ReS₈TiV₂ [#25], Pmm2 ordering, 57% unlike pairs by HSE06+D3(BJ) → electronic density of states near the Fermi level (within about 0.4 eV) 0.088 states/eV per atom, spin polarization near the Fermi level 45.56 %, max. atomic spin moment ms 1.001 μ_B